[r²SCAN+rVV10] La2WMoN6 (space group Pmm2): mean density of states in a window of roughly ±0.2 eV centred on E_F = 0.079 states/eV per atom
[GGA-PBEsol] NiAl (space group P-6m2), using the NiPt cell parameters: mean density of states in a window of roughly ±0.2 eV centred on E_F = 0.506 states/eV per atom, ⟨v_F⟩ = 4.811 10⁵ m/s, maximum site-projected spin moment = 0.000 μ_B